First-principles data

With DFT-PBE, we obtain for CaZn2As2 in P-3m1 a ΔH$_f$ of -0.66 eV/atom.

With DFT-r2SCAN, we obtain for LuIn3 in Pm-3m a ΔH$_f$ of -0.42 eV/atom.

With DFT-r2SCAN, we obtain for AlNaK$_2$H$_5$ in Cm a ΔH$_f$ of -0.29 eV/atom.

Calculations on BeKSbF$_6$ in P2$_1$ with DFT-r2SCAN yield a ΔH$_f$ of -2.95 eV/atom.

With r2SCAN+U, we obtain for WNbMnO$_6$ in P4$_2$nm a ΔH$_f$ of -2.48 eV/atom.

With DFT-PBE, we obtain for Pt$_2$Fe$_4$MnTi$_5$ in P4/mmm a ΔH$_f$ of -0.49 eV/atom.

With optB86b-vdW, we obtain for NbSeI in F$\bar{4}$3m a ΔH$_f$ of -0.77 eV/atom.

With r2SCAN+rVV10, we obtain for KSbP$_2$S$_6$ in P2$_1$ a ΔH$_f$ of -0.58 eV/atom.

With DFT-r2SCAN, we obtain for RuNaO$_3$ in Pnna a ΔH$_f$ of -1.32 eV/atom.

With DFT-HSE06, we obtain for cubic perovskite cesium strontium fluoride a ΔH$_f$ of -3.52 eV/atom.

With DFT-r2SCAN, we obtain for InPt$_2$YGd in P4$_2$/mnm a ΔH$_f$ of -1.16 eV/atom.

Calculations on Ga$_5$Co$_2$Y in P4/mmm with DFT-r2SCAN yield a ΔH$_f$ of -0.32 eV/atom.

Calculations on TcI$_2$Cl$_2$ in P2/c with r2SCAN+rVV10 yield a ΔH$_f$ of -0.62 eV/atom.

With r2SCAN+D4, we obtain for CdPt$_2$La$_2$H$_5$ in P4/mbm a ΔH$_f$ of -0.62 eV/atom.

With r2SCAN+U, we obtain for CuNiO2 in C2/m a ΔH$_f$ of -0.93 eV/atom.

Calculations on manganese metavanadate in C2/m with PBE+U yield a ΔH$_f$ of -2.37 eV/atom.

Calculations on Re2Ni2Ir in P21/m with DFT-r2SCAN yield a ΔH$_f$ of -0.07 eV/atom.

With DFT-r2SCAN, we obtain for CuAgF$_6$ in R$\bar{3}$ a ΔH$_f$ of -1.41 eV/atom.

Calculations on Ti$_2$YSi$_2$C in P4/mmm with DFT-r2SCAN yield a ΔH$_f$ of -0.79 eV/atom.

Calculations on strontium lanthanum aluminate in I4mm with DFT-r2SCAN yield a ΔH$_f$ of -3.46 eV/atom.

With DFT-PBE, we obtain for InNi$_2$Ho$_4$Ge$_4$ in C2/m a ΔH$_f$ of -0.78 eV/atom.

Calculations on CrRb$_2$F$_4$ in P2$_1$/c with r2SCAN+U yield a ΔH$_f$ of -2.87 eV/atom.

With HSE06+D3, we obtain for TiAg$_2$Se$_3$ in Fmm2 a ΔH$_f$ of -0.41 eV/atom.

Calculations on KCoPt3O8 in R-3m with DFT-r2SCAN yield a ΔH$_f$ of -0.94 eV/atom.

With DFT-r2SCAN, we obtain for PtLaH$_3$ in P$\bar{6}$m2 a ΔH$_f$ of -0.58 eV/atom.

Calculations on VP2O7 in Fdd2 with DFT-PBE yield a ΔH$_f$ of -2.18 eV/atom.

Calculations on PdKF$_3$ in Pnma with DFT-PBE yield a ΔH$_f$ of -1.86 eV/atom.

With DFT-r2SCAN, we obtain for CeZnSi in P63/mmc a ΔH$_f$ of -0.67 eV/atom.

With DFT-r2SCAN, we obtain for Be$_2$NaCsF$_6$ in I4/mmm a ΔH$_f$ of -3.33 eV/atom.

With DFT-r2SCAN, we obtain for Ba2BeH6 in I-42m a ΔH$_f$ of -0.44 eV/atom.

Calculations on SnPdF$_8$ in C2/c with DFT-r2SCAN yield a ΔH$_f$ of -1.97 eV/atom.

Calculations on thallium niobate in Ima2 with DFT-PBEsol yield a ΔH$_f$ of -2.16 eV/atom.